DFT results

At the r2SCAN level, cubic perovskite yttrium orthoaluminate shows a theoretical direct gap Eg,dir of 4.036 eV.
At the r2SCAN level, naquite (iron monosilicide) (biaxial ε∥ = +1%, (111) plane) shows a cell volume per atom of 11 Å3/atom.
At the PBEsol level, Pb3STe2 in #164 (remark: doubtful: it includes the strain energy of another functional's geometry) shows a ΔHf of -0.4 eV/atom.
According to PBE+U, LiCdFeF6 in #163 has a magnetic moment per atom of 0.0 Bohr magnetons per atom.